DFT results

DFT (r2SCAN) gives an O atom (bonded to 1 Ga and 2 Zn; to 1 Ga and 3 Zn without the defect; 2.85 Å from the defect) at interstitial H (charge -1; as H on metal; nearest metals Zn at 1.7 Å, Zn at 1.8 Å, Zn at 2.3 Å, Zn at 2.4 Å and Zn at 2.7 Å) in amorphous gallium zinc oxide with an atomic Ga:Zn ratio of 1:1 (remark: such values missed their lab check; a learned potential made the glass; usually not the lowest form at this charge; includes a lasting rearrangement of the glass) a C_Q (e²qQ/h) of ¹⁷O of -3.58 MHz and a quadrupole asymmetry parameter η of 0.77.

DFT (r2SCAN) predicts that the B_Ga-S_N associate in wurtzite GaN (charge +1, Cs symmetry, local vibrational mode: the 8th highest of 8, mostly of atoms other than the defect's B, in a phonon gap) has a fraction of the mode's kinetic energy on one S atom 2.09 Å from the defect B atom of 0.72, a fraction of the mode's kinetic energy on a nearby Ga atom (larger contribution of 2 such atoms) of 0.10 and a mode kinetic energy fraction on the smaller contributor of 2 nearby Ga atoms of 0.08.

PBEsol (partly with r²SCAN force constants) + T-matrix and Boltzmann transport gives Ta on C's site in 4H-SiC [P63mc] (4H polytype, quasi-cubic (k) C site, charge +2, 1 unpaired electron, Ta relaxed off the site, no free-carrier scattering, 1e20 defects/cm³, 300 K, relaxation-time approximation) (remark: the same calculation in r2SCAN missed its lab check on dopants that give free carriers; the defect's scattering is probably a little low; leaves out scattering by the defect's spin or reorientation; from a small supercell, whose images affect the defect strongly) a phonon frequency at 50% cumulative lattice thermal conductivity of 2.0 THz and a mean free path below which phonons carry 50% of the heat of 530 nm.

r²SCAN + transition-state theory predicts that a-In-Ga-Zn-O (In:Ga:Zn = 3:1:1) containing an H_i defect (number of atoms: 168, sample index: 6) (remark: a learned potential made the glass; not checked against measurements) has a DH/DD at 100 °C of 4.6.